Computed values

trigonal C5Zr6 (P3_112, #151) by r2SCAN => ρλ figure of merit along the worst transport axis 42.9 ×10⁻¹⁶ Ω m²
hexagonal BaSe3Ti by r2SCAN+rVV10 => size of the Ti NMR quadrupolar coupling CQ 14.6 MHz, highest Ti NQR frequency 3.14 MHz, electric field gradient Vzz at Se -6.29 ×10²¹ V/m², ηQ(Se) 0.01